Computed values

Task: estimate the PBEsol result for Fe2Si (P-3m1, trigonal).
Answer: plasma energy (carriers by spin, each) 1.8 eV, states at Fermi level (carriers by spin, each) 0.16 per eV per atom, electron phonon coupling lambda (carriers by spin, each) 0.15 and transport electron phonon coupling (carriers by spin, each) 0.15

Q: What does r2SCAN give for Pd8In2S (P4/mmm)?
A: The plasma energy is 3.0 eV, the root mean square Fermi speed is 0.43 ×10⁶ m/s, the coupling weighted logarithmic mean phonon energy is 14 meV, the coupling weighted root mean square phonon energy is 18 meV, the lambda times mean square phonon energy is 77 meV² and the phonon energy below which half of lambda lies is 13 meV.

Q: What does r2SCAN give for D023 Pd3In?
A: The plasma energy is 3.2 eV, the root mean square Fermi speed is 0.64 ×10⁶ m/s, the coupling weighted logarithmic mean phonon energy is 12 meV, the coupling weighted root mean square phonon energy is 14 meV, the lambda times mean square phonon energy is 16 meV² and the phonon energy below which half of lambda lies is 13 meV.

Q: What does r2SCAN give for Nb5Ge3B (P6_3/mcm, hexagonal)?
A: The plasma energy is 3.6 eV, the root mean square Fermi speed is 0.38 ×10⁶ m/s, the coupling weighted logarithmic mean phonon energy is 22 meV, the coupling weighted root mean square phonon energy is 28 meV, the lambda times mean square phonon energy is 420 meV² and the phonon energy below which half of lambda lies is 20 meV.

Task: estimate the r2SCAN result for 1T-TiTe2 (P-3m1).
Answer: plasma energy (a) 2.9 eV and plasma energy (c) 0.79 eV

Task: estimate the r2SCAN result for Y2PdPt3Al2 (P3m1, trigonal).
Answer: plasma energy 4.6 eV, root mean square Fermi speed 0.56 ×10⁶ m/s, states of both spins at Fermi level 0.49 per eV per atom, electron phonon coupling lambda 0.35, transport electron phonon coupling 0.36 and phonon energy below which half of the transport coupling lies 14 meV

Q: What does PBEsol + spin-orbit coupling give for ε-HfH2 (I4/mmm)?
A: The plasma energy is 3.5 eV, the root mean square Fermi speed is 0.53 ×10⁶ m/s, the coupling weighted logarithmic mean phonon energy is 17 meV, the coupling weighted root mean square phonon energy is 64 meV, the lambda times mean square phonon energy is 770 meV² and the phonon energy below which half of lambda lies is 13 meV.

Q: What does r2SCAN give for In4As3S (I-42m)?
A: The plasma energy (a) is 3.5 eV and the plasma energy (c) is 3.2 eV.

Q: What does PBEsol + spin-orbit coupling give for Ni2AuSn4 (R-3m, rhombohedral)?
A: The plasma energy (a) is 6.3 eV and the plasma energy (c) is 4.2 eV.

Task: estimate the r2SCAN result for Y2HfN3 (Immm, orthorhombic).
Answer: plasma energy (a) 5.3 eV, plasma energy (b) 5.5 eV and plasma energy (c) 5.1 eV

Task: estimate the PBEsol result for Fe5Al2 (R-3m, rhombohedral).
Answer: plasma energy (carriers by spin, majority) 3.6 eV, states at Fermi level (carriers by spin, majority) 0.24 per eV per atom, electron phonon coupling lambda (carriers by spin, majority) 0.17, transport electron phonon coupling (carriers by spin, majority) 0.18, plasma energy (carriers by spin, minority) 1.4 eV and states at Fermi level (carriers by spin, minority) 0.34 per eV per atom

Task: estimate the PBEsol + spin-orbit coupling result for A15 Nb3Bi.
Answer: plasma energy 2.2 eV, root mean square Fermi speed 0.32 ×10⁶ m/s, states of both spins at Fermi level 0.34 per eV per atom, electron phonon coupling lambda 0.40, transport electron phonon coupling 0.39 and phonon energy below which half of the transport coupling lies 20 meV

Task: estimate the r2SCAN result for ScPd (Pm-3m).
Answer: plasma energy 6.8 eV, root mean square Fermi speed 0.72 ×10⁶ m/s, coupling weighted logarithmic mean phonon energy 11 meV, coupling weighted root mean square phonon energy 15 meV, lambda times mean square phonon energy 77 meV² and phonon energy below which half of lambda lies 8.9 meV

Q: What does r2SCAN give for Zr3NiRhPdAl3 (P-6, hexagonal)?
A: The plasma energy (a) is 1.3 eV and the plasma energy (c) is 4.8 eV.

Task: estimate the r2SCAN result for A15 Nb3Ir.
Answer: plasma energy 4.2 eV, root mean square Fermi speed 0.46 ×10⁶ m/s, coupling weighted logarithmic mean phonon energy 18 meV, coupling weighted root mean square phonon energy 20 meV, lambda times mean square phonon energy 200 meV² and phonon energy below which half of lambda lies 18 meV

Task: estimate the r2SCAN result for Sm3Ga (Pm-3m, cubic).
Answer: plasma energy 4.0 eV, root mean square Fermi speed 0.38 ×10⁶ m/s, states of both spins at Fermi level 1.16 per eV per atom, electron phonon coupling lambda 1.53, transport electron phonon coupling 1.49 and phonon energy below which half of the transport coupling lies 7.0 meV

Q: What does r2SCAN give for BaNi2Ge (Pmmn, orthorhombic)?
A: The plasma energy is 3.5 eV, the root mean square Fermi speed is 0.48 ×10⁶ m/s, the states of both spins at Fermi level is 0.42 per eV per atom, the electron phonon coupling lambda is 0.22, the transport electron phonon coupling is 0.21 and the phonon energy below which half of the transport coupling lies is 14 meV.

Q: What does PBEsol + spin-orbit coupling give for Hf2NbC3 (P-3m1)?
A: The plasma energy (a) is 4.6 eV and the plasma energy (c) is 4.8 eV.

Task: estimate the r2SCAN result for YNiIn2 (Cmcm).
Answer: plasma energy (a) 4.4 eV, plasma energy (b) 3.5 eV and plasma energy (c) 3.1 eV

Task: estimate the r2SCAN result for TaB2 (I4_1/amd, tetragonal).
Answer: plasma energy 8.9 eV, root mean square Fermi speed 0.97 ×10⁶ m/s, states of both spins at Fermi level 0.29 per eV per atom, electron phonon coupling lambda 0.77, transport electron phonon coupling 0.76 and phonon energy below which half of the transport coupling lies 19 meV

Task: estimate the PBEsol + spin-orbit coupling result for Ca2NiPt2 (Immm, orthorhombic).
Answer: plasma energy 3.0 eV, root mean square Fermi speed 0.43 ×10⁶ m/s, states of both spins at Fermi level 0.38 per eV per atom, electron phonon coupling lambda 0.12, transport electron phonon coupling 0.13 and phonon energy below which half of the transport coupling lies 13 meV

Q: What does r2SCAN give for ScZrN (P-6m2, hexagonal)?
A: The plasma energy (a) is 2.5 eV and the plasma energy (c) is 1.4 eV.

Task: estimate the r2SCAN result for ZrGeTe (P4/nmm, tetragonal).
Answer: plasma energy 3.4 eV, root mean square Fermi speed 0.72 ×10⁶ m/s, states of both spins at Fermi level 0.21 per eV per atom, electron phonon coupling lambda 0.19, transport electron phonon coupling 0.21 and phonon energy below which half of the transport coupling lies 22 meV

Task: estimate the r2SCAN result for DyCdGa (P-62m).
Answer: plasma energy (a) 1.2 eV and plasma energy (c) 2.5 eV